| Formula | Case | Method | Remark | O 1s XPS binding energy shift (initial-state approximation) referenced to the mean of all O sites in the defect-free film [eV] | ΔE$_{B}$(O 1s, initial state) with respect to the same site in the defect-free cell [eV] |
|---|---|---|---|---|---|
| amorphous InGaZnO$_{4}$ | O atom (bonded to 1 In, 1 Ga and 1 Zn; 2.73 Å from the defect) at interstitial H (charge -1; as a hydroxyl; nearest metals Zn at 2.3 Å, Ga at 2.3 Å, Ga at 2.5 Å, Ga at 2.6 Å and Zn at 2.9 Å) | r²SCAN | not checked against measurements; a learned potential made the glass; it may ionize in a larger cell; metals trap two of the electrons, and in HSE06 such forms are almost never as stable as charge +1; without the cell's charged background, about 0.2 eV higher per unit of positive charge; with the core hole its sign may differ | 0.07 | 0.01 |